Computed values

According to r2SCAN+rVV10, a top Hf atom (originally bonded to 5 F and 1 O) carrying 2 Br (the surface has 2 F fewer) on am-HfO₂ with 6.7 F per nm² of surface (1.19 nm^2 surface supercell) (remark: a state may be metastable; one patch of a glass that a learned potential made; the surface is metastable, as it has a lower form) has a Bader charge of the Hf atom of 2.71 e, a total Bader charge of the ligands of -1.25 e, an outward displacement of the Hf atom of 0.18 Å, a length of the Hf atom's shortest bond to the surface of 2.00 Å and a number of the Hf atom's remaining bonds to the surface of 5.